Computed values

[r2SCAN meta-GGA] amorphous Ga-Zn-O with Ga:Zn = 1:2, Ga atom (neighbours O at 1.81, 1.84 and 1.99 Å; nearest metal Zn at 2.68 Å; 1.67 Å from the defect) with the most spin in its sphere at an O vacancy holding one H (charge 0; as H on metal; the missing O was bonded to 3 Ga; nearest metals Ga at 1.7 Å, Ga at 1.9 Å, Ga at 2.1 Å, Zn at 2.6 Å and Zn at 3.4 Å) (remark: not checked against measurements; a learned potential made the glass; it may ionize in a larger cell; this method's Ga and In couplings were 30 to 70% too small in two measured radicals; the isotropic part lacks core polarization; this form is never the stable one in HSE06): A_iso(⁶⁹Ga) = 2124 MHz, smallest-magnitude principal value of the ⁶⁹Ga hyperfine tensor = 2054 MHz, gallium-69 principal hyperfine parameter A of intermediate magnitude = 2058 MHz, largest-magnitude principal component of the gallium-69 hyperfine interaction = 2258 MHz